Simulation summary

When a sheet of Bi2MnTe4 (+3% biaxial strain in its plane) is calculated with RPBE, the maximum local spin moment is 4.172 Bohr magnetons.